- ZnInGaO4 (space group R3m, #160), Au incorporated on the Ga sublattice, ordered model, neutral, 1e20 defects/cm³, averaged over directions: r2SCAN + T-matrix and Boltzmann transport (remark: this method missed its lab check; the real, disordered material conducts heat much less well) lattice thermal conductivity κ_L at 300 K for a boundary mean free path of 20 nm 4.67 W/m·K, lattice thermal conductivity κ_L at 300 K for a boundary mean free path of 100 nm 7.31 W/m·K, lattice thermal conductivity κ_L at 300 K for a boundary mean free path of 1000 nm 11.6 W/m·K